SiO2(101) (α-cristobalite, single SiOH: 4.9 nm⁻²), O atom (in C5H5MgO3; bonded to 2 O) of the adsorbed product of the step O-Mg(C5H5)* + O3 → O-Mg(C5H5O3)* (earlier: MgCp2 binds at O-H and loses Cp as CpH), adsorbate coverage of 0.61 per nm²; r2SCAN ΔSCF on r2SCAN+rVV10 geometries (remark: not checked against measurements; the product may have lower forms; less sure, as electrons probably drifted into a level that the hole pulls down); O 1s chemical shift relative to O with 2 O neighbors in gas-phase O3: -7.97 eV; core-hole screening contribution to the O 1s shift relative to O bonded to 2 O in the gas-phase O3 molecule: -2.58 eV
ScN (Fm-3m), (211) cleavage, interlayer spacing 0.92 Å at the cut, mixed Sc/N termination on both faces; DFT (r2SCAN); traction at a rigid opening displacement of 0.15 Å: 24.1 GPa; traction at a rigid opening displacement of 0.3 Å: 39.6 GPa; traction at a rigid opening displacement of 0.45 Å: 48.7 GPa; traction at a rigid opening displacement of 0.6 Å: 53.0 GPa; traction at a rigid opening displacement of 0.71 Å: 53.9 GPa; traction at a rigid opening displacement of 0.8 Å: 53.5 GPa
fluorinated (-111) facet of m-ZrO2 carrying 18.0 F per square nanometre, top Zr atom (originally bonded to 6 F; already out on the surface, 6.4 Å from its lattice site) carrying 2 Cl (the surface has 2 F fewer), rebuilt surface, 1.33 nm² simulation cell; r2SCAN+rVV10 (remark: the surface has many rebuilt forms, and lower ones may exist; the surface is metastable, as it has a lower form); Bader charge of the Zr atom: 2.65 e; Q_Bader(ligands, total): -1.21 e; distance the Zr atom is displaced outwards: 0.01 Å; shortest bond distance from the Zr atom to the surface: 2.19 Å; number of surface atoms still bonded to the Zr atom: 3
Br-precovered Mo(321) (6.3 Br per nm²) with adsorbed SiH3, slab area 1.11 × 10⁻¹⁴ cm² per cell; r2SCAN+rVV10//rev-vdW-DF2 (remark: the same calculation in rev-vdW-DF2 missed its lab check on clean surfaces; the layer rearranges into a higher form than its reference, and a lower one may exist); E_form using SiH4 gas and H2 gas as references: -1.84 eV; change in adsorption energy relative to the clean surface (positive = weaker binding): 0.90 eV